HSE06 gives a defect pair of Mg on the Hf site and Nb on the Hf site in baddeleyite-type HfO₂ (charge 0, spin 1/2, about C1 symmetry, nucleus: Mg with 6 O at 2.10 to 2.23 Å, part of the defect, 2.17 Å from the atom with the most spin) (remark: this charge is never the stable one; the isotropic part lacks core polarization) a magnesium-25 hyperfine interaction along the principal axis of weakest coupling of 1.60 MHz, a magnesium-25 hyperfine interaction along the principal axis of second-strongest coupling of 2.38 MHz and a ²⁵Mg principal hyperfine coupling constant of largest magnitude of 2.39 MHz. PBEsol on HSE06 geometries predicts that Hf on Si's site next to a vacancy of N in beta-Si3N4 (P63/m) (charge 0, spin 1/2, on the N site with 3 Si at a mean 1.73 Å, about Cs symmetry, nucleus: N with 2 Si at 1.71 Å and 1 Hf at 2.07 Å, 2.07 Å from the atom with the most spin) (remark: the sign means little, as η is near 1) has a C_Q(¹⁴N) of -1.40 MHz. HSE06 gives a defect pair of Cl on the C site and an interstitial H atom in 4H-SiC (C_k site, net magnetic moment 0 μB when the charge is +2 and 1 μB when it is +1) (remark: such barriers missed their lab check, and real ones can be far lower) a Marcus activation energy for hole capture by the defect in charge state +1 of 1.47 eV. ωB97M-V//ωB97X-D3(BJ) predicts that the post-reactive complex in the gas-phase abstraction reaction of RuH₂(PF₃)₄ with NH₂ to give RuH(PF₃)₄ and NH₃ (doublet spin state) (remark: not checked against measurements) has a ΔH_298 with respect to the isolated reactants of -146.3 kJ/mol. rev-vdW-DF2 gives a 4-atom Co cluster on bare AlN(10-10) (lowest form found, unreacted with the surface) (remark: the same calculation in r2SCAN+rVV10 missed its lab check) an island binding energy per atom with respect to well-separated adatoms (> 0 if bound) of 0.77 eV, a dissociation energy for loss of one atom as an isolated adatom of 0.57 eV, an energy per atom relative to the bulk metal of 1.59 eV, a per-atom atomisation energy of the adsorbed cluster into gas-phase atoms, leaving the clean slab of 3.58 eV and an E_frag (2 + 2 atoms, fragments adsorbed) of 1.31 eV. HSE06 ΔSCF on r2SCAN geometries gives a Ga atom (neighbours O at 1.81, 1.83, 1.83 and 1.84 Å; nearest metal In at 2.94 Å; 3.94 Å from the defect) at an O vacancy (charge +2; the missing O was bonded to 1 In and 2 Ga; nearest metals Ga at 2.2 Å, In at 2.2 Å, Ga at 2.8 Å, Zn at 3.0 Å and In at 3.1 Å) in amorphous In-Ga-Zn oxide (In:Ga:Zn = 2:3:1) (remark: not checked against measurements; a learned potential made the glass; without the cell's charged background, about 0.2 eV higher per unit of positive charge) a Ga 2p BE shift vs. mean Ga BE of the defect-free film of -0.22 eV. LAK on r2SCAN geometries predicts that a Zn atom (bonded to 3 O; 3.01 Å from the defect) at an O vacancy holding one H (charge -1; as H on metal; the missing O was bonded to 1 In, 1 Ga and 2 Zn; nearest metals In at 1.7 Å, Zn at 2.1 Å, Zn at 2.2 Å, Ga at 2.6 Å and Ga at 3.5 Å) in amorphous InGaZnO_x (In/Ga/Zn molar ratio 1/1/2) (remark: such values missed their lab check; a learned potential made the glass; metals trap two of the electrons, and in HSE06 such forms are almost never as stable as charge +1) has a C_Q(⁶⁷Zn) of 54.9 MHz. transition-state theory on r2SCAN+rVV10 predicts that the reaction Al-O + H2O → Al-OH + H-O of one molecule with one Al-O bond in amorphous LaAlO3 (at one 1.73 Å bond picked as typical, with the attacked Al bonded to 4 O, and the leaving O to 2 Al and 2 La at angles of 84°, 118° and 131° to the bond) (remark: not checked against measurements; a learned potential made the glass; other bonds change too; may be several orders of magnitude too high; the search is unsure in glasses with a metal; the attacked bond doesn't fully break; no tunnelling or back reaction) has a log10 of the reaction rate per bond in s⁻¹ at 25 °C, in equilibrium with the gas at 1 bar of -13.6.